Computed values

PBE run on PtS2 (platinum(IV) sulfide), ultrathin sheet finished: calculated lowest direct bandgap = 1.890 eV
r2SCAN+D3(BJ) run on InPS2Te2 [C2], -3% biaxial strain in the (001) plane finished: calculated lowest direct bandgap = 0.629 eV
GW (G₀W₀@PBE) run on HfSiC2 [P3m1, #156], +2.25% shear strain between [1-100] and [0001] finished: calculated lowest direct bandgap = 1.600 eV
GW (G₀W₀@PBE) run on Ti2Si3C5 [P3m1, #156], +2.4% uniaxial strain along [1-100] finished: calculated lowest direct bandgap = 1.572 eV
PBE run on rutile HfO2 [P42/mnm] finished: calculated lowest direct bandgap = 4.050 eV; vs experiment: HfO2 (phase not stated): smallest direct gap = 5.9 eV
HSE06 run on 2H-silicon finished: calculated lowest direct bandgap = 1.648 eV; vs experiment: Si (Fd-3m): smallest direct gap = 3.3 eV (approximate direct optical transition threshold)
HSE06 run on GeHf2O6 [C2, #5] finished: calculated lowest direct bandgap = 6.052 eV
optB88-vdW run on ordered MoS1.5Se0.5 [P3m1, #156] finished: calculated lowest direct bandgap = 1.143 eV